Simulation summary

We ran rev-vdW-DF2//r²SCAN+rVV10 on the reaction O-AlMe2* + H2O + H2O → O-AlMe(OH)* + CH4 + H2O (co-reactant's ligand exchange; following O-H* + AlMe3 → O-AlMe2* + CH4; the grafted Al is bonded to one O and one OH of the surface) on hydroxylated α-cristobalite SiO₂(101) with 4.9 single silanols per nm² (surface cell area 1.63 nm²) (remark: not checked against measurements; other bonds change too) and found that its E_coads of both molecules before reaction, negative = bound is -1.39 eV.